Computed values

According to HSE06 hybrid DFT, RbCuTe in Pnma has a computed minimum direct band gap of 1.33 eV.